DFT results

Formula; Space group; Method; Calculated largest energy gap near the Fermi level [eV]; Calculated HOMO-LUMO gap [eV]
Cu₂RbBr₃; Cmcm; WC; 1.750; 1.750